DFT results

compound, theory, remark, refractive index n at λ = 1550 nm
glassy Ge₀.₃₇Sb₀.₁₉Se₀.₄₄, r2SCAN with HSE06's shift, a learned potential made the glass, 3.907
amorphous Ge38Se62, r2SCAN with HSE06's shift, a learned potential made the glass, 2.715
glassy Ge₀.₃₄Si₀.₂₃Se₀.₄₃, r2SCAN with HSE06's shift, a learned potential made the glass, 3.233
glassy In₀.₁₉Ge₀.₂₉As₀.₁Te₀.₄₂, r2SCAN with HSE06's shift, a learned potential made the glass, 4.644
amorphous Ge39Se50S11, r2SCAN with HSE06's shift, a learned potential made the glass, 2.654
amorphous Ge25Te66Se9, r2SCAN with HSE06's shift, a learned potential made the glass, 4.249